DFT results

tetragonal Fe$_6$MnNi$_7$ in P4/mmm, No. 123; MEAM (force field); lowest optical phonon at the zone centre (negative if imaginary): 38.63 cm⁻¹
rhombohedral InPSZn in R3m, No. 160; GGA-PBEsol; lowest optical phonon at the zone centre (negative if imaginary): 58.08 cm⁻¹
trigonal Al$_4$As$_3$Ga$_2$N$_3$ in P3m1, No. 156; GGA-PBEsol; lowest optical phonon at the zone centre (negative if imaginary): 41.33 cm⁻¹
K3MgZn2P3O12 in C2; SevenNet-l3i5 (machine-learned potential); lowest optical phonon at the zone centre (negative if imaginary): 33.60 cm⁻¹